Simulation summary

| compound | case | functional | remark | ETS − E(gas-phase reactant) [eV] |
|---|---|---|---|---|
| H abstraction from CH3OH* forming CH2OH* and H* on Rh(211) functionalized with 1.7 acac per nm² | 1.78 nm² cell, acac: acetylacetonate | rev-vdW-DF2 | this method missed its lab check on clean surfaces' barriers; the barrier may be too high, as the path starts above the reactants' lowest state; any barrier to entering the layer is left out | -0.32 |
| reaction CH3CH2I* → C2H5* + I* on Ru(0001) precovered with 1.3 COD per nm² | 1.59 nm² cell, cod: 1,5-cyclooctadiene | r²SCAN+rVV10//rev-vdW-DF2 | the same calculation in rev-vdW-DF2 missed its lab check on clean surfaces' barriers; any barrier to entering the layer is left out; further bonds break past the saddle | -1.28 |